[PBE] NiSi [Pmmn], (010) surface, 14.7 Å film: surface energy = 1.6 J/m²
[LDA] FeB-type hafnium monosilicide, (100) surface, 3.4 Å thick film (remark: doubtful: it includes the strain energy of another functional's geometry): surface energy = 2.8 J/m²
[PET-OMAD-S+D3(BJ) (machine-learned potential)] Ga2BSbAs2 [No. 156], (11-20) surface, 7.8 Å thick film: surface energy = 1.0 J/m²
[LDA] Ni2MnFe [No. 123], (110) surface, 7.4 Å thick film (remark: doubtful: it includes the strain energy of another functional's geometry): surface energy = 2.8 J/m²
[PBE] LiInSe2 [Pna21], (010) surface, 8.6 Å film: surface energy = 0.3 J/m²
[MS2] rock-salt zinc(II) oxide, (001) surface, 8.5 Å thick film (remark: doubtful: it includes the strain energy of another functional's geometry): surface energy = 0.8 J/m²
[PBEsol] rock-salt zirconium mononitride [No. 225], (001) surface, 4.6 Å thick film: surface energy = 1.6 J/m²
[PBEsol] Fe2Ni [No. 71], (010) surface, 8.4 Å thick film: surface energy = 2.7 J/m²
[r2SCAN] IrGe [Pnma], (001) surface, 9.4 Å film: surface energy = 1.6 J/m²
[PBEsol] AgCu2Sn [No. 63], (001) surface, 6.6 Å thick film: surface energy = 1.0 J/m²
[PBEsol] LaAu [No. 63], (010) surface, 22.7 Å thick film: surface energy = 0.8 J/m²
[PBE] rutile germania, (110) surface, 6.3 Å thick film: surface energy = 0.6 J/m²